First-principles data

Compound, Space group, Method, Volume per atom [Å^3/atom]
CsFeRuAs2, #129, r2SCAN, 24.4
La2YZr2Si4, #14, r2SCAN, 22.7
NaGdBr3Cl, #2, r2SCAN+rVV10, 27.8
KAgPdF6, #82, r2SCAN+rVV10, 16.0
KMnO2, #59, r2SCAN+rVV10, 12.9
K2SnBr6, Pnnm, r2SCAN+rVV10, 36.3
Ba2HfSe4, #139, r2SCAN+rVV10, 30.8
Na2MgCl4, #55, r2SCAN, 22.2
Mn3Al, #223, PBE, 11.8
NiMn3Fe4O12, #155, r2SCAN+U, 10.0
NiCrOF5, #7, r2SCAN+U+rVV10, 11.5
YBC3, #26, PBE, 9.9